Computed values

| Formula | System | Functional | Remark | Result |
|---|---|---|---|---|
| methyl-functionalized amorphous SiO$_2$ (model of SiOCH) with 2.8 Si-CH$_3$/nm² and 1.4 OH/nm² | reaction O-H* + SiH3Me → O-SiH2Me* + H2 (SiH3Me = methylsilane), simulation cell cross-section 1.45 nm² | r2SCAN+rVV10 | not checked against measurements; one patch of a glass that a learned potential made; the slab may have a lower form | reaction energy from the separated reactants to the adsorbed products -1.21 eV; ΔE$_{rxn}$ (separated reactants → separated products) -1.17 eV; byproduct desorption energy, E$_{des}$ 0.04 eV |
| TiN(100) (clean surface) | reaction RuO4 → RuO3* + O* at a full inhibitor layer of HCOOH (bound by HCOOH → CHO2* + ½ H2; 5.6 per nm²), simulation cell cross-section 1.78 nm² | rev-vdW-DF2//r2SCAN+rVV10 | not checked against measurements; a product has no bond to the surface, and might desorb | reaction energy from the separated reactants to the adsorbed products 0.21 eV |
| acac(ads) + H$_2$O(ads) → Hacac(ads) + OH(ads) on Ir(111) | Hacac: acetylacetone (enol), acac: acetylacetonate | rev-vdW-DF2 | not checked against measurements | reaction energy at infinite separation of the adsorbed species 0.34 eV |
| (2×1) Si(100) with H on every dimer atom, one each | etch step (*Si)SiF3 + F2(g) → *SiF + SiF4(g) (F2 breaking the last Si-Si back bond; once the site has reacted with 2 HF), 1.18 nm^2 surface supercell | ωB97M-V//r2SCAN+rVV10 | not checked against measurements | ΔE$_{rxn}$ (separated reactants → separated products) -8.07 eV |
| elementary step cyclo[CH(O)CHCHCHCHCH]* + O* -> cyclo[CCH(O)CHCHCHCH]* + OH* on the Ru(10-11) surface | - | r2SCAN+rVV10//rev-vdW-DF2 | not checked against measurements | reaction energy at infinite separation of the adsorbed species 0.65 eV |
| the reaction N2H4* + Br* → NH2NH* + HBr* on Mo(321) | - | rev-vdW-DF2 | not checked against measurements | reaction energy at infinite separation of the adsorbed species 1.59 eV |
| the reaction CH3N(CH2)CH3* + O* → CH3N(CH)CH3* + OH* on W(110) | - | RPBE//rev-vdW-DF2 | not checked against measurements | reaction energy at infinite separation of the adsorbed species 0.82 eV |
| the reaction W(OH)* + H* → W* + H2O* on Si-terminated tetragonal WSi2(112) | - | r2SCAN+rVV10//rev-vdW-DF2 | this method puts whole depositions too far uphill | reaction energy at infinite separation of the adsorbed species 2.25 eV |
| SiF$_2$CH$_3$(ads) → CH$_3$(ads) + SiF$_2$(ads) on NiSi$_2$(111) with Si termination | - | RPBE//rev-vdW-DF2 | not checked against measurements | reaction energy at infinite separation of the adsorbed species 0.29 eV |
| amorphous Si$_3$N$_4$ with 4.3 NH$_2$ and 4.3 NH per 100 Å² of surface | reaction AlH3(NMe3) → AlH3* + NMe3 (AlH3(NMe3) = trihydrido(trimethylamine)aluminium), simulation cell cross-section 1.16 nm² | optB88-vdW//r2SCAN+rVV10 | not checked against measurements; its edge-sharing tetrahedra may be unusually reactive; one patch of a glass that a learned potential made; the slab has a lower form | reaction energy from the separated reactants to the adsorbed products -1.02 eV; ΔE$_{rxn}$ (separated reactants → separated products) -0.34 eV; byproduct desorption energy, E$_{des}$ 0.68 eV |
| CH$_2$C(O)CHCC(ads) → CCCHCO(ads) + CH$_2$(ads) on CoSi$_2$(111) with Si termination | - | optB88-vdW//rev-vdW-DF2 | not checked against measurements | reaction energy at infinite separation of the adsorbed species 0.85 eV |
| loss of one H atom from adsorbed Rh(CH$_2$CHCHCH$_2$) to the Rh(111) surface, leaving Rh(CH$_2$CHCHCH)* and H* | - | RPBE//rev-vdW-DF2 | this method puts whole depositions too far uphill | reaction energy at infinite separation of the adsorbed species 0.11 eV |